First-principles data

| formula | space group | theory | formation energy per atom [eV per atom] |
|---|---|---|---|
| Ca2BiVO6 | Cmc21 | r²SCAN | -2.7 |
| Pd3Pt5P | Cmcm, orthorhombic | PBEsol | -0.2 |
| CsPO2Se | P-1, triclinic | r2SCAN+rVV10 | -1.9 |
| KLiSiF6 | P312 | r²SCAN | -3.4 |
| Y2InGe2 | P4/mbm | r²SCAN | -0.8 |
| Fe3PtAl2 | P-3m1, trigonal | PBE | -0.4 |
| NaAuSn | Pnma, orthorhombic | r²SCAN | -0.4 |
| ThRuSi | P4/nmm, tetragonal | r²SCAN | -0.9 |
| SrC4O4 | P4/m | r²SCAN | -1.2 |
| SrTl | Pm-3m | r²SCAN | -0.5 |
| Li2SnSiS4 | Cm, monoclinic | r2SCAN+rVV10 | -1.0 |
| LuRu | Pm-3m, cubic | LDA | -0.4 |
| LiAgNb2O6 | R3, rhombohedral | r2SCAN+rVV10 | -2.5 |
| YSnSbO6 | P312, trigonal | HSE06 | -2.2 |
| La2CoN3 | Immm, orthorhombic | r2SCAN+rVV10 | -1.1 |
| RbTiF5 | Pmma, orthorhombic | r²SCAN | -3.6 |
| Mg3Pd2Hg | P4/mmm, tetragonal | r²SCAN | -0.6 |
| Zr3Tl4 | P4/mbm | r²SCAN | 0.0 |
| Ti2TcPd | Fm-3m, cubic | PBE | -0.5 |
| ZrTi2Os3 | P4/mmm | r²SCAN | -0.7 |
| LiMg2Ir | Fm-3m, cubic | r²SCAN | -0.4 |
| TaPdTe5 | Cmcm, orthorhombic | r2SCAN+rVV10 | -0.4 |
| RbNa2Nb3O9 | P6mm, hexagonal | r2SCAN+rVV10 | -2.7 |
| CsTaO3 | Pmma, orthorhombic | r²SCAN | -2.8 |